Calculated properties

Task: estimate the MACE-MPA-0 (machine-learned potential) result for Nb3TaC3 in R3m.
Answer: bulk modulus 281 GPa

Q: What does PET-MAD-S 1.6 (machine-learned potential) give for Ta2InLiN4 in I-4m2?
A: The bulk modulus is 241 GPa.

Task: estimate the PET-OMAD-S (machine-learned potential) result for B4AlSb5 in Imm2.
Answer: bulk modulus 86 GPa

Q: What does PET-OMAD-S (machine-learned potential) give for Rb4TiSe4 in P-43m?
A: The bulk modulus is 15 GPa.

Q: What does PBE+D3 give for In2TeSe in R3m?
A: The bulk modulus is 23 GPa.

Q: What does PET-OMAD-S (machine-learned potential) give for AlIn6P5As2 in I4mm?
A: The bulk modulus is 65 GPa.

Q: What does DFT-PBEsol give for CoTa in Pm-3m (remark: not the ground state; doubtful)?
A: The bulk modulus is 168 GPa.

Q: What does DFT-r2SCAN give for GeSi13 in R3?
A: The bulk modulus is 95 GPa.